{"compound": "aluminum substituted for one titanium atom 4.0 Å beneath the aluminum-terminated (110) surface of Al3Ti", "method": "BEEF-vdW on rescaled rev-vdW-DF2 geometries", "remark": "the same calculation in rev-vdW-DF2 missed its lab check on pure metals", "ΔE_sub (Al from Al(s), Ti to Ti(s)) [eV]": 1.69}
{"compound": "Mo in place of one Ta atom 1.2 Å below the Si-terminated TaSi2(10-12) surface", "method": "RPBE on rescaled rev-vdW-DF2 geometries", "remark": "the same calculation in rev-vdW-DF2 missed its lab check on pure metals", "ΔE_sub (Mo from Mo(s), Ta to Ta(s)) [eV]": 0.11, "impurity segregation energy, E(this site) − E(same site type 4.2 Å deep) [eV]": -0.05}
{"compound": "Ag_Ti defect 1.8 Å beneath the Si-terminated (111) surface of C54-TiSi2", "system": "lattice parameters a < b < c, Ag moves off the lattice site on relaxation", "method": "RPBE on rescaled rev-vdW-DF2 geometries", "remark": "the same calculation in rev-vdW-DF2 missed its lab check on pure metals; the clean surface is partly reconstructed", "ΔE_sub (Ag from Ag(s), Ti to Ti(s)) [eV]": 2.23, "impurity segregation energy, E(this site) − E(same site type 4.7 Å deep) [eV]": -1.18}
{"compound": "single Ge dopant replacing a host atom 3.7 Å under the Cu(110) surface", "method": "rev-vdW-DF2", "remark": "this method missed its lab check on pure metals", "ΔE_sub (Ge from Ge(s), Cu to Cu(s)) [eV]": 0.06}
{"compound": "single Ga_Al defect in the first atomic layer of RuAl(110) (Al/Ru termination)", "method": "r2SCAN+rVV10 on rescaled rev-vdW-DF2 geometries", "remark": "the same calculation in rev-vdW-DF2 missed its lab check on pure metals; the slab may have a lower magnetic state", "substitutional incorporation energy (Ga source: gaseous GaH3 minus 3/2 H2, Al sink: crystalline Al) [eV]": -1.26, "impurity segregation energy, E(this site) − E(same site type 4.2 Å deep) [eV]": -0.41}
{"compound": "Zn in place of one Mo atom 5.0 Å below the Si-terminated tetragonal MoSi2(112) surface", "method": "BEEF-vdW on rescaled rev-vdW-DF2 geometries", "remark": "the same calculation in rev-vdW-DF2 missed its lab check on pure metals", "ΔE_sub (Zn from Zn(s), Mo to Mo(s)) [eV]": 3.47}
{"compound": "substitutional Zn at the Pt site 4.0 Å below the Si-terminated PtSi(011) surface", "system": "shortest axis b, longest axis c", "method": "BEEF-vdW on rescaled rev-vdW-DF2 geometries", "remark": "the same calculation in rev-vdW-DF2 missed its lab check on pure metals", "ΔE_sub (Zn from Zn(s), Pt to Pt(s)) [eV]": 2.04}
{"compound": "Mo_Ni defect 0.5 Å beneath the Ni/Si-terminated (111) surface of NiSi", "system": "shortest axis b, longest axis c", "method": "RPBE on rescaled rev-vdW-DF2 geometries", "remark": "the same calculation in rev-vdW-DF2 missed its lab check on pure metals", "formation energy of substitutional Mo on the Ni site, referenced to solid Mo and ferromagnetic solid Ni [eV]": 1.55, "impurity segregation energy, E(this site) − E(same site type 4.0 Å deep) [eV]": 0.26}